With r2SCAN+rVV10, we obtain for Sr5Cd2Sb5F (space group Cmcm) a g(EF) of 0.064 per eV per atom. With r2SCAN, we obtain for Cr₃Co₁₃ (space group Amm2) a dNN(Co–Co) of 2.43 angstrom and a dNN(Cr–Cr) of 2.45 angstrom. Calculations on Zr₂FeCo (space group Fm-3m) with r2SCAN yield a plasma frequency ωp of 4.77 eV, a root-mean-square Fermi velocity of 5.29 ×10⁵ m/s, a ρ·λ of 12.0 ×10⁻¹⁶ Ω m² and a transport spin polarization Pt of 44 %. Calculations on Ba₂RhIrGe₂ (space group P-4m2) with r2SCAN+rVV10 yield a plasma frequency ωp of 2.44 eV, a root-mean-square Fermi velocity of 3.86 ×10⁵ m/s, a ρ·λ of 33.5 ×10⁻¹⁶ Ω m², a minimum plasma energy ħω_p of 1.68 eV, a ħω_p (max) of 2.74 eV and a ρλ along the most favorable axis of 27.2 ×10⁻¹⁶ Ω m². With r2SCAN, we obtain for CrMn₂B₆ (space group Immm) an average QTAIM charge of Cr of 0.94 e, an average QTAIM charge of Mn of 0.52 e and an average QTAIM charge of B of -0.33 e. Calculations on MgRu₂Sb (space group Fm-3m) with r2SCAN yield a wavelength at the reflectance minimum of 420 nm and a reflectance at the local minimum of the reflection spectrum of 41 %. Calculations on FeRu₄Ga₃ (space group I4/mmm) with r2SCAN yield an E_form of -0.28 eV atom⁻¹. With r2SCAN, we obtain for Pd₂CuAu₂ (space group C2/m) an unscreened Drude plasma energy of 6.25 eV, a lowest of the three principal unscreened plasma energies of 5.91 eV, a −ε′/ε″ (633 nm) of 0.52, a solar-weighted absorptance of an optically thick sample of 34 %, a fraction of daylight transmitted by a 10-nm-thick film of 29 % and a hyperbolic window width of 0.00 eV. Calculations on CsInP₂Se₇ (space group C2) with r2SCAN+rVV10 yield an electron DOS effective mass of 2.0 m₀, a Nc at 300 K of 7.3e+19 cm^-3, an energy of the next conduction band above the lowest one of 0.28 eV, an effective mass (holes) of 1.1 m₀, a DOS effective mass m*_DOS (holes) of 2.7 m₀ and an effective valence band density of states (300 K) of 1.1e+20 cm^-3. With r2SCAN+rVV10, we obtain for Fr₃Hg₂Cl₂F₅ (space group I4/mmm) a calculated Eg^dir of 2.83 eV, a bandgap calculated with spin–orbit coupling (SOC) of 1.78 eV and a calculated minimum direct band gap with spin-orbit coupling of 2.59 eV. Calculations on LaMnZr₂N₄ (space group Cmcm) with HSE06 yield a calculated Eg of 0.00 eV. With r2SCAN, we obtain for Ag2Cr3NbS8 (space group P2/m) a band center ε_3p − E_VBM of occupied S states of -3.30 eV. Calculations on Li₄Co₃OF₁₁ (space group P1) with r2SCAN+U yield a cell volume per atom of 10.2 Å^3/atom. Calculations on La₂PdTe₃ (space group Pnma) with r2SCAN+rVV10 yield an average QTAIM charge of La of 1.69 e, an average QTAIM charge of Pd of -0.54 e and an average QTAIM charge of Te of -0.95 e. With r2SCAN+U, we obtain for MgCr₂Ge₄O₁₂ (space group C2) a bulk modulus divided by modulus of rigidity of 2.25, a vl of 6.48 km/s, a transverse wave speed cT of 3.42 km/s, a Debye sound velocity vD of 3.83 km/s, a Debye temperature TD of 501 K and a minimum lattice thermal conductivity of 1.4 W/m-K. With r2SCAN, we obtain for MgAlO(AsO4) (space group C2/c) an effective mass of electrons along the crystallographic b axis of 0.42 m₀, an effective mass of electrons at an angle of 7° to the normal of the (100) plane of 0.45 m₀ and a me* at 7° from c of 0.49 m₀.